Calculated properties

We ran PBEsol on Pt7Pd2 in P-31m and found that its ΔEf is -0.02 eV/atom.
When tetragonal W₂Co in I4/mcm is calculated with r²SCAN-L (remark: doubtful: it includes the strain energy of another functional's geometry), the ΔEf is 0.05 eV/atom.
We ran rev-vdW-DF2 on rhombohedral YI₃ in R3̄ and found that its ΔEf is -1.76 eV/atom. Experiment gives YI3 (R-3) a formation enthalpy of -598 kJ/mol (298 K).
We ran PET-OMat-S (machine-learned potential) on tetragonal ZrTi₂In₅ in I4/mmm and found that its ΔEf is -0.20 eV/atom.
When monoclinic Sn₃Ge₃Se₄Te₂ in Cm is calculated with vdW-DF2 (remark: doubtful: it includes the strain energy of another functional's geometry), the ΔEf is -0.26 eV/atom.
When monoclinic CsAg₃Se₂ in C2/m is calculated with MS-B86bl (remark: doubtful: it includes the strain energy of another functional's geometry), the ΔEf is -0.40 eV/atom.
When monoclinic Hf₂WAl₂Ga in C2/m is calculated with N12, the ΔEf is -0.38 eV/atom.
We ran LDA on C54 TiGe₂ in Fddd and found that its ΔEf is -0.49 eV/atom.
When cubic Mn₂Rh₆B in Fm3̄m is calculated with HSE06 (remark: doubtful: it includes the strain energy of another functional's geometry), the ΔEf is -0.43 eV/atom.
When tetragonal La₄AgIn in P4/mmm is calculated with r2SCAN, the ΔEf is -0.27 eV/atom.
When rhombohedral La₃Cu₄AlIn₃ in R3m is calculated with PBEsol, the ΔEf is -0.31 eV/atom.
We ran HSE06 on orthorhombic TaNbC in Pmc2₁ and found that its ΔEf is -0.74 eV/atom.